Simulation summary

r²SCAN+rVV10 on rev-vdW-DF2 geometries gives an ordered monolayer of the alcohol C12H26O (R-OH → RO* + ½ H2, R = dodecyl) on clean Ru(0001) (remark: this kind of calculation missed its lab check) a packing density with the lowest energy per molecule (out of 3.97, 4.54 and 5.29) of 4.54 molecules/nm².
PBEsol on HSE06 geometries gives Al on Sn's site in rutile SnO2 (P42/mnm) (charge +1, spin 1, about C1 symmetry, nucleus: Sn with 6 O at 2.03 to 2.23 Å, 2.23 Å from the atom with the most spin) (remark: not a gapped ground state in this method) a net spin on the atom (in its Voronoi cell) of -0.006 electrons.
CCSD(T)//ωB97X-D3(BJ) predicts that the gas-phase dissociative ionization e⁻ + SnMe3F → SnMe2F + CH3⁺ + 2 e⁻ (remark: not checked against measurements) has a thermochemical threshold energy at 0 K of 12.82 eV.
r²SCAN gives a Ga atom (bonded to 4 O; 2.57 Å from the defect) at an O vacancy (charge +2; the missing O was bonded to 2 Ga and 1 Zn; nearest metals Zn at 1.6 Å, Ga at 2.3 Å, Ga at 2.3 Å, Ga at 2.6 Å and Ga at 3.2 Å) in am-InGaZnO4 (remark: such values missed their lab check; a learned potential made the glass) a quadrupole coupling C_Q of ⁷¹Ga of 26.0 MHz and a field-gradient asymmetry η of 0.21.